Computed values

Co4GaAl3 (space group Pmmm), point defect Fe_Al (site 2 of 2), 1 out of 12
functional: r²SCAN+rVV10
remark: doubtful
D(E) averaged from about 0.4 eV below to about 0.4 eV above EF: 0.335 states/eV per atom
spin polarization near EF: 31.03 %
total spin magnetic moment of the cell: 6.755 Bohr magnetons
largest on-site spin moment: 3.094 Bohr magnetons

IrCoPtAl (110) surface (space group P4mm), film 3.9 angstroms in thickness
functional: SCAN+rVV10
work function φ: 5.1 eV

Ba2IrCu (space group R3m), point defect Va_Ir[0], 28-atom simulation cell, with respect to the elemental phases
functional: DFT-PBEsol
defect formation enthalpy ΔHf: 0.7 eV

MgPrNi4 (space group F-43m), neutral Mg-on-Ni antisite, 24-atom cell
functional: DFT-PBEsol
mean outward relaxation of the nearest neighbours around the defect: 0.048 Å
maximum displacement of a host atom from its unrelaxed position: 0.096 Å

LaGe5 (space group Immm)
functional: DFT-r2SCAN
D(E) averaged from about 0.4 eV below to about 0.4 eV above EF: 0.394 states/eV per atom

MnIrCoSi (space group Imm2)
functional: DFT-r2SCAN
magnetization M: 1.2 Bohr magnetons per atom

TaMoRu3Pt3 (space group P-6m2), point defect Ni_Ru, 1 out of 9
functional: MACE-MPA-0 (machine-learned potential)
energy of substitution: -0.1 eV

tetragonal zircon BiVO4 (space group I41/amd)
functional: DD-PBE0
calculated largest energy gap near the Fermi level: 3.980 eV
calculated energy of the lowest unoccupied state relative to the highest occupied state: 3.980 eV

yttrium sesquitelluride (001) surface (space group Fddd), film 19.3 angstroms in thickness
functional: HISS
electron affinity: 3.9 eV

CoPdNi6 (space group Cmmm), Cu substituting for Ni (site 3 of 3), 1 in 24
functional: DFT-r2SCAN
energy of substitution: 0.2 eV

YLu2Sc3Pd6 (space group Immm)
functional: HSE12s
average volume per atom: 19 Å³ per atom

Sr2Bi2O2Se3 (010) surface (space group C2/m), film 6.1 angstroms in thickness
functional: DFT-r2SCAN
avg. NN distance rNN: 2.410 Å
film thickness (nucleus to nucleus): 4.637 Å
minimum distance between any two atoms: 2.032 Å

YCoSi (space group P4/nmm)
functional: DFT-HSE06
remark: doubtful: it includes the strain energy of another functional's geometry
enthalpy of formation: -0.7 eV atom⁻¹

lead(II) carbonate (space group R32)
functional: DFT-r2SCAN
a: 5.207 Å
unit-cell edge length c: 9.537 Å
ρ: 5.945 g/cm3
avg. NN distance rNN: 1.545 Å
mean interatomic distance between lead and its 6 nearest neighbouring atoms: 2.550 Å
lab value: PbCO3 (cerussite, Pnma): density 6.55 g/cm³

Au6Sn2BiSb3 (space group Amm2)
functional: DFT-HSE06
calculated electronic band gap: 0.0 eV

Y5Ru2Ga (space group Fmmm), point defect In_Ga, 1 out of 4
functional: DFT-HSE06
energy of substitution: 0.0 eV